Computed values

the aqueous conversion of [Cr(C2H8N2)(OH)(H2O)3]²⁺ (octahedral, quartet, ligand bound by 2 amine N) to [Cr(C2H9N2)(OH)2(H2O)3]²⁺ (octahedral, quartet, ligand bound by 1 amine N, protonated at amine N), balanced by liquid water; ligand, in any protonation state: ethylenediamine / LC-ωPBE-D3(BJ)/SMD//B3LYP-D4 with no outer waters (remark: not checked against measurements) / standard Gibbs energy change at 25 °C: 34.3 kJ/mol
Ge(110) surface covered with adsorbed chlorine, neutral As atom on Ge's site, 1.36 nm² surface cell / rev-vdW-DF2//r2SCAN+rVV10 (remark: r2SCAN+rVV10 missed its lab check; includes the strain of a crowded layer) / segregation energy from the sixth atomic layer to the top atomic layer (negative if favourable): -0.15 eV / segregation energy from the sixth atomic layer to the second atomic layer (negative if favourable): -0.16 eV / segregation energy from the sixth atomic layer to the fourth atomic layer (negative if favourable): -0.07 eV / segregation energy from the sixth atomic layer to the top atomic layer, with that site's Cl gone to the gas as ½ Cl2 (negative if favourable): -0.06 eV
hydrogenated amorphous silicon nitride (SiN:H) with 20% H (modelled as Si44N62H26), one N2 molecule, at one cell's bottleneck, in a ring of 10 Si and 10 N atoms, centred 1.68 Å from the nearest atom of the undisturbed glass, closest contact N to H 2.06 Å, at the transition state / r2SCAN+rVV10 (remark: the glass is a bond-switching model; for the intact gas, which may also react with the glass) / Bader charge of the molecule: -0.07 e / bond length in the molecule: 1.115 Å / largest displacement of an atom of the glass: 0.59 Å / strain energy of the glass: 0.46 eV
reaction Ni(CH2CHCH2)(Cp)* → Ni(CH2CCH2)(Cp)* + H* on Ni-terminated δ-Ni2Si(100) (axes b < a < c) precovered with 1.9 CH2CHCH2 per nm², surface cell area 1.05 nm² / r2SCAN+rVV10//rev-vdW-DF2 (remark: the same calculation in rev-vdW-DF2 missed its lab check on clean surfaces' barriers; the layer rearranges into a higher form than its reference, and a lower one may exist; an adsorbate's ring lies on the surface, and has nearly left its metal; close to its periodic image, so may depend on the cell's size; DFT didn't follow the whole path) / activation barrier from the adsorbed reactant: 1.24 eV
post-reactive complex for Pt(CH$_{3}$)F$_{5}$ + Al(CH$_{3}$)$_{3}$ → Pt(CH$_{3}$)$_{2}$F$_{4}$ + Al(CH$_{3}$)$_{2}$F (ligand exchange, gas phase), S = 1 / ωB97X-D3(BJ) / Al-F distance (bond that the reaction forms): 1.66 Å / Al-F Mayer bond order (bond that the reaction forms): 1.10
Al$_{3}$Sc (space group Pm$\bar{3}$m, #221), (B$_\text{i}$ + V$_\text{Sc}$) complex / r²SCAN (remark: not checked against measurements) / formation energy relative to that of B's most stable site (extreme Al-rich limit, where a native defect costs no energy): 0.05 eV / formation energy relative to that of B's most stable site (extreme Sc-rich limit, where a native defect costs no energy): 2.65 eV / formation energy relative to that of B's most stable site (chemical potentials midway between their two extremes): 1.35 eV
germanium-doped 2H-MoSe$_{2}$ (P63/mmc) at a doping level of 6.7×10²⁰ atoms/cm³ (2.08% Se-site substitution), non-SOC calculation, bulk layered phase, ordered array of charge-neutral dopants, undoped lattice constants from r2SCAN+rVV10 / r2SCAN on r2SCAN+rVV10 geometries (remark: not checked against measurements) / shift on doping of the lowest level into which the conduction band edge splits: -0.033 eV / spectral weight of the lowest level into which the conduction band edge splits: 39 % / shift on doping of the second-lowest level into which the conduction band edge splits: 0.038 eV / spectral weight of the second-lowest level into which the conduction band edge splits: 48 %
interstitial oxygen near the interface between Al$_{2}$O$_{3}$ and Si(001), interface 2 (lower (001) face of Si, against Al$_{2}$O$_{3}$), 1.9 Å into the Si, coordinated by 2 Si in charge state 0 and by 2 Si in charge state -2 / HSE06 (remark: one site in one model; a metastable level; includes a wider rearrangement of the stack; its rebonding leaves an atom further out short of a bond; not converged with the cell's size; its depth differs with its charge; this method missed its lab check) / transition level above valence band of Si (-1/-2): 1.05 eV / transition level below conduction band of Si (-1/-2): 0.08 eV / transition level above valence band of amorphous Al2O3 (-1/-2): 4.47 eV / transition level below conduction band of amorphous Al2O3 (-1/-2): 0.97 eV